DFT-PBE gives Mg₄SSeTe₂ (space group Pm, monoclinic) (at 1.5 GPa) a volume of 28 Å³/atom. DFT-PBEsol gives Cr3Si-type V$_3$Ge (+3% uniaxial strain along [111], other dimensions held) a density of states within about 0.2 eV of the Fermi level of 1.483 states/eV per atom, an energy relative to the unstrained cell of 8.835 meV/atom and a uniaxial stress, positive in tension of 7.409 GPa. DFT-PBEsol predicts that Ag$_5$CuSn$_2$ (space group Pmm2) has a density of states within about 0.2 eV of the Fermi level of 0.270 states/eV per atom, a shear modulus (Hill average) of 27.56 GPa, a Young's modulus (Hill average) of 75.98 GPa, a Poisson's ratio (Hill average) of 0.379, a longitudinal speed of sound in a polycrystal of 3.762 km/s and a transverse speed of sound in a polycrystal of 1.662 km/s. DFT (LDA) gives HfTiN$_2$ (space group P4/mmm) a density of states at the Fermi level of 0.385 states/eV per atom, a mean Fermi velocity of 7.798 10⁵ m/s, a shear modulus (Hill average) of 190.2 GPa, a Young's modulus (Hill average) of 473.1 GPa, an elastic constant C11 of 553.8 GPa and an elastic constant C12 of 238.1 GPa. LDA (VWN) gives NiAl (space group C2/m) (+1% biaxial strain in the (010) plane) a calculated band gap of 0.0 eV. Experimentally, unstrained NiAl (CsCl structure, Pm-3m) has a band gap of 0 eV (metallic, no gap). DFT-HSE06 predicts that a sheet of MoS$_2$ (-1% uniaxial strain along a shortest lattice vector) has a calculated band gap of 2.2 eV. PBE0@PBE predicts that rock-salt CsF (space group Fm-3m) has a calculated band gap of 8.3 eV. In the lab, it shows a band gap of 9.9 eV (rocksalt). PET-OMat-S (machine-learned potential) predicts that Sc$_2$YN$_3$ (space group P$\bar{3}$m1) has a bulk modulus of 178 GPa. PBE+U gives Ge$_2$V$_3$O$_8$ (space group P2$_1$/c) a net moment of 0.5 μB/atom. PET-OMAD-S (machine-learned potential) gives MgCdGe$_2$O$_6$ (space group R3) an elastic constant C44 of 53.58 GPa, a Poisson's ratio (Hill average) of 0.306, a longitudinal speed of sound in a polycrystal of 6.622 km/s, a transverse speed of sound in a polycrystal of 3.502 km/s and an elastic Debye temperature of 531.5 K. revTPSS gives HfTa$_3$N$_4$ (space group R$\bar{3}$m) a density of states within about 0.2 eV of the Fermi level of 0.357 states/eV per atom. DFT-PBE predicts that LiNbO$_3$ (space group C2/m) (-1.5% biaxial strain in the (010) plane) has a longest distance from O to its first shell of neighbours of 2.081 Å and a strain normal to the (010) plane of 0.574 %. LAK gives In$_4$SbAs$_3$ (space group P$\bar{4}$3m) a volume of 32 Å³/atom. DFT (LDA) predicts that Ti$_2$Si$_3$C$_5$ (space group P3m1) (+0.5% uniaxial strain along [0001]) has a hole mass (harmonic mean over directions) of 0.785 m_e, an energy relative to the unstrained cell of 0.283 meV/atom and a uniaxial stress, positive in tension of 1.647 GPa. DFT-HSE06 predicts that Li$_3$NbTe$_3$S (space group R3m) has a calculated smallest direct gap of 2.755 eV. DFT-r2SCAN predicts that Sr$_3$Zr$_2$SnO$_9$ (space group P4/mmm) has a volume of 14 Å³/atom.